First-principles data

- Zr2Nb2CN (P3m1), on the lattice of Ta2Nb2CN: PBEsol minimum optical phonon frequency ω_min at the Γ point (imaginary modes negative) 67.69 cm-1
- MoFe2AlN (P4/mmm, no. 123): SevenNet-l3i5 (machine-learned potential) minimum optical phonon frequency ω_min at the Γ point (imaginary modes negative) -178.1 cm-1